Compound; Symmetry; Case; Functional; Result
ordered CoCuIn0.5Al0.5; P-6m2, hexagonal; -; PET-OMat-S (machine-learned potential); volume 13 Å³/atom
WTe2; -; sheet; r²SCAN; electron affinity 3.7 eV
WGeSi; Cm, monoclinic; uniaxial strain ∥ [100]: +2.4%; SevenNet-l3i5 (machine-learned potential); volume 15 Å³/atom
Au2PCl; R3m; -; r²SCAN; "density of states within about 0.2 eV of the Fermi level 0.274 states/eV per atom; mean Fermi velocity 6.182 10⁵ m/s"